cobalt antimonide Co2Sb in P4/nmm by PBEsol => E_form 0.02 eV per atom